DFT results

Mg3Nb6O11 (P-3m1) by r2SCAN+rVV10 -> formation energy from the elements -2.7 eV atom⁻¹
lithium aluminum selenide (Pna21) by r²SCAN -> formation energy from the elements -1.3 eV atom⁻¹